HCl adsorbed on the hydroxylated monoclinic HfO2 (-111) surface (2.3 terminal OH/nm² and 2.3 bridging OH/nm²), molecularly adsorbed at 0.76 per nm² | r2SCAN+rVV10 (remark: not checked against measurements; at best metastable, as a reacted form is lower in r2SCAN+rVV10) | adsorption energy (negative if bound): -0.61 eV
ClF3 adsorbed on 4H-SiC(0001), with one H on each top Si atom, coverage 1.02 per nm², intact | r2SCAN+rVV10 (remark: not checked against measurements; at best metastable, as a reacted form is lower in r2SCAN+rVV10) | adsorption energy (negative if bound): -0.25 eV
acetylacetone (enol) adsorbed on bare Si(100), with buckled dimers (p(2×2)), molecularly adsorbed at 0.85 per nm² | HSE06-D3//r2SCAN+rVV10 (remark: the same calculation in r2SCAN+rVV10 missed its lab check; at best metastable, as a reacted form is lower in r2SCAN+rVV10) | adsorption energy (negative if bound): -2.57 eV
tBuNH2 adsorbed on α-cristobalite SiO2(101) with 2.4 OSiMe3 and 2.4 OH per nm², coverage 0.61 per nm², intact | r2SCAN+rVV10 (remark: not checked against measurements; distant slab atoms move, so it may depend on the cell's size; one of several forms of this termination) | adsorption energy (negative if bound): -0.73 eV
CH2CO adsorption on Si-terminated MnP-type RhSi(011), axes ordered b < a < c | rev-vdW-DF2 (remark: this method missed its lab check) | adsorption energy (negative if bound): -1.69 eV | formation energy (against CH4(g), H2O(g) and H2(g)): 2.17 eV
HfCl4 adsorbed on a freestanding MoS2 monolayer with one S vacancy per 16 top-layer S sites, molecularly adsorbed at 0.72 per nm² | r2SCAN+rVV10 (remark: not checked against measurements) | adsorption energy (negative if bound): -0.52 eV
InMe3 adsorbed on GaN(0001), with NH2 on three in four of the top Ga atoms and NH3 on the rest, molecularly adsorbed at 0.95 per nm² | ωB97M-V//r2SCAN+rVV10 (remark: not checked against measurements; the slab has an unscreened polarization field) | adsorption energy (negative if bound): -0.89 eV
CH2CHCCH* on Co/Si-terminated CoSi2(110) | rev-vdW-DF2 (remark: this method missed its lab check) | adsorption energy (negative if bound): -2.78 eV | formation energy (against CH4(g) and H2(g)): 4.12 eV
AlCl3 on H-precovered Ru(0001) at one monolayer, H in fcc hollows, molecularly adsorbed at 0.99 per nm² | RPA@PBEsol//r2SCAN+rVV10 (remark: not checked against measurements; counts from the monomer, though the vapour can be largely dimers) | adsorption energy (negative if bound): -0.40 eV
HfF4 adsorbed on bare θ-TaN(0001), ending in Ta, molecularly adsorbed at 1.12 per nm² | vdW-DF2 (remark: the same calculation in r2SCAN+rVV10 missed its lab check; the surface is metastable, as it has a lower form; at best metastable, as a reacted form is lower in r2SCAN+rVV10) | adsorption energy (negative if bound): -1.55 eV
SiH3OCH3 adspecies on the Si termination of NbSi2(10-12) | RPBE//rev-vdW-DF2 (remark: the same calculation in rev-vdW-DF2 missed its lab check; some starts fell apart, so it may be short-lived) | adsorption energy (negative if bound): -0.26 eV | formation energy (against CH4(g), H2O(g), SiH4(g) and H2(g)): 0.52 eV
SiBr3Cl adsorbed on the Si-terminated C54 TiSi2(111) surface | optB88-vdW//rev-vdW-DF2 (remark: the same calculation in rev-vdW-DF2 missed its lab check) | adsorption energy (negative if bound): -0.59 eV | formation energy (against HCl(g), SiH4(g), HBr(g) and H2(g)): -3.71 eV
AlMe2Cl adsorbed on TiN(111), with a full layer of F in the places of the next N, molecularly adsorbed at 1.08 per nm² | vdW-DF2 (remark: not checked against measurements; an idealized termination; counts from the monomer, though the vapour can be largely dimers) | adsorption energy (negative if bound): -0.49 eV
OsO4 adsorbed on hydroxylated α-Al2O3(0001), with 15.3 bridging OH per nm², coverage 0.73 per nm², intact | ωB97M-V//r2SCAN+rVV10 (remark: not checked against measurements) | adsorption energy (negative if bound): -0.63 eV
MoOF2 adsorbed on Mo(321) | RPBE//rev-vdW-DF2 (remark: the same calculation in rev-vdW-DF2 missed its lab check; some starts fell apart, so it may be short-lived) | adsorption energy (negative if bound): -3.95 eV | formation energy (against Mo(s), HF(g), H2O(g) and H2(g)): -3.06 eV
Mo(C6H6)2 adsorbed on the clean W(110) surface, molecularly adsorbed at 0.88 per nm² | rev-vdW-DF2 (remark: the same calculation in r2SCAN+rVV10 missed its lab check; partly dissociated, with a bond stretched by over 18%) | adsorption energy (negative if bound): -3.35 eV
CH3NCH2 adsorbed on Al-terminated θ-CuAl2(001) | rev-vdW-DF2 (remark: this method missed its lab check) | adsorption energy (negative if bound): -2.39 eV | formation energy (against CH4(g), NH3(g) and H2(g)): 0.72 eV
SiH3OCH(CH2N(CH3)2)(CH3)/δ-Ni2Si(100) (Ni-terminated, cell axes b < a < c) | rev-vdW-DF2 (remark: this method missed its lab check; some starts fell apart, so it may be short-lived) | adsorption energy (negative if bound): -3.09 eV | formation energy (against CH4(g), NH3(g), H2O(g), SiH4(g) and H2(g)): 0.74 eV
SiCl2 adspecies on the Si termination of TaSi2(10-12) | optB88-vdW//rev-vdW-DF2 (remark: the same calculation in rev-vdW-DF2 missed its lab check) | adsorption energy (negative if bound): -1.97 eV | formation energy (against HCl(g), SiH4(g) and H2(g)): -2.23 eV
SiH(NMe2)3 adsorbed on a free monolayer of h-BN, molecularly adsorbed at 0.74 per nm² | RPBE-D3//r2SCAN+rVV10 (remark: not checked against measurements) | adsorption energy (negative if bound): -0.54 eV
Mo(NtBu)2(NMe2)2 adsorbed on bare Cu2O(111), molecularly adsorbed at 0.81 per nm² | RPBE-D3//r2SCAN+rVV10 (remark: not checked against measurements) | adsorption energy (negative if bound): -4.07 eV
SiMe3(NMe2) adsorbed on bare amorphous InGaZnO4, coverage 0.86 per nm², intact | HSE06-D3//r2SCAN+rVV10 (remark: not checked against measurements; one small patch, and a learned potential made the glass) | adsorption energy (negative if bound): -1.97 eV
HfCl4 on β-Si3N4(0001) with surface coverages of 6.0 NH2/nm² and 6.0 NH/nm², molecularly adsorbed at 0.67 per nm² | r2SCAN+rVV10 (remark: not checked against measurements) | adsorption energy (negative if bound): -1.35 eV
N2O adsorbed on bare monoclinic ZrO2(-111), coverage 0.75 per nm², intact | rev-vdW-DF2//r2SCAN+rVV10 | adsorption energy (negative if bound): -0.41 eV
iPr-dad adsorbed on Al/Co-terminated CoAl(110), iPr-dad: 1,4-diisopropyl-1,4-diazabutadiene | optB88-vdW//rev-vdW-DF2 (remark: the same calculation in rev-vdW-DF2 missed its lab check) | adsorption energy (negative if bound): -3.19 eV | formation energy (against CH4(g), NH3(g) and H2(g)): 5.00 eV
SiMe3Cl adsorbed on hydroxylated anatase TiO2(001), with 4.7 terminal OH per nm², coverage 0.78 per nm², intact | rev-vdW-DF2//r2SCAN+rVV10 (remark: not checked against measurements; the real surface's reconstruction is left out) | adsorption energy (negative if bound): -0.53 eV
CF2 adsorbed on the clean Pd(111) surface, molecularly adsorbed at 0.95 per nm² | rev-vdW-DF2 (remark: the same calculation in r2SCAN+rVV10 missed its lab check) | adsorption energy (negative if bound): -2.56 eV
CF3 adsorbed on the hydrogen-terminated Si0.5Ge0.5(100) surface with a (2×1) dimer reconstruction and a single H on each dimer atom, molecularly adsorbed at 0.82 per nm² | rev-vdW-DF2//r2SCAN+rVV10 (remark: not checked against measurements; one random arrangement of the alloy; at best metastable, as a reacted form is lower in r2SCAN+rVV10; a bond of the surface opens) | adsorption energy (negative if bound): -1.09 eV
clean GaP(110) with adsorbed SiCl4, molecularly adsorbed at 0.80 per nm² | RPBE-D3//r2SCAN+rVV10 (remark: the same calculation in r2SCAN+rVV10 missed its lab check; at best metastable, as a reacted form is lower in r2SCAN+rVV10) | adsorption energy (negative if bound): -0.39 eV
adsorbed CH2CHOH on Pt(111) | optB88-vdW//rev-vdW-DF2 (remark: the same calculation in rev-vdW-DF2 missed its lab check) | adsorption energy (negative if bound): -1.49 eV | formation energy (against CH4(g), H2O(g) and H2(g)): 1.42 eV
RuCl4 adspecies on the Al termination of RuAl(100) | RPBE//rev-vdW-DF2 (remark: the same calculation in rev-vdW-DF2 missed its lab check) | adsorption energy (negative if bound): -5.50 eV | formation energy (against Ru(s), HCl(g) and H2(g)): -3.77 eV
HfI4 adsorbed on the clean Ir(111) surface, molecularly adsorbed at 0.98 per nm² | r2SCAN+rVV10 (remark: this method missed its lab check; partly dissociated, with a bond stretched by over 18%; at best metastable, as a reacted form is lower in r2SCAN+rVV10) | adsorption energy (negative if bound): -4.25 eV